With DFT-PBEsol, we obtain for the InTiHf₃(110) surface in Cmcm (8.1 Å thick layer) an electron work function of 3.95 eV.
With DFT-PBEsol, we obtain for the Ni₄Pd(100) surface in C2/m (3.6 Å thick layer) a surface energy γ of 2.33 J m-2.